Calculated properties

ZrS2 (zirconium disulfide) (space group P6_3mc), +3% strain along [11-20], no Poisson relaxation | rVV10 | min. optical phonon freq. at Γ (imag. as negative): 20.78 cm⁻¹
Y2PdAg intermetallic (space group P4/mmm), biaxially strained by +2% in the (110) plane | r²SCAN (remark: doubtful) | ⟨vF⟩: 5.154 10⁵ m/s | ΔE vs. the undeformed cell: 6.021 meV per atom
Ca6HfO8 (space group Fm-3m) | GGA-PBEsol | cell volume per atom: 14.2 A^3/atom
ordered MoSn1.5Ge0.5 (space group Fmm2), in the unit cell of Mo2Sn3Pb | HSE06 | calculated E_gap: 0.00 eV
ordered Ta0.75Nb0.25Pd2 (space group C2/m) | GGA-PBEsol | cell volume per atom: 15.3 A^3/atom
zirconium ruthenium palladium silicide (ZrRuPdSi2) (space group I-4m2) | r²SCAN-L | formation energy per atom: -0.69 eV/atom
VMo intermetallic (space group Pm-3m) | HSE06 (remark: doubtful: it includes the strain energy of another functional's geometry) | ΔE_mix vs. Im-3m Mo and Im-3m V: -148.1 meV per atom
Sc3AsS2Se4 (space group Cm) | r²SCAN+SOC | harmonic average of the effective mass of holes over crystal directions: 0.763 mₑ
SrTe2 (space group C2/c) | HSE12 | calculated min. direct gap: 1.070 eV
Pd2Au intermetallic (space group C2/c) | r²SCAN+SOC | average DOS within approximately ±0.2 eV of the Fermi level: 1.512 states/eV per atom | energy difference ΔE with respect to the I4/mmm phase: 20.79 meV per atom
LaZr2CoIr intermetallic (space group Cmcm) | r²SCAN+rVV10 | cell volume per atom: 21.2 A^3/atom
ScSb2S4Br (space group C2/m) | PET-MAD-S 1.6 (machine-learned potential) | formation energy per atom: -1.00 eV/atom
Mg2V3O8 (space group P63mc) | vdW-DF-cx (remark: doubtful: it includes the strain energy of another functional's geometry) | formation energy per atom: -2.65 eV/atom
ordered Mg0.6Hg0.4Te (space group R3m), under 2 GPa | HSE06 | min. optical phonon freq. at Γ (imag. as negative): 16.52 cm⁻¹
IrPtGe4 (space group P4/mmm) | SCAN (remark: doubtful: it includes the strain energy of another functional's geometry) | formation energy per atom: -0.45 eV/atom
In2AlP2As (space group I-4m2), biaxially strained by +0.8% in the (001) plane | rSCAN | calculated min. direct gap: 1.305 eV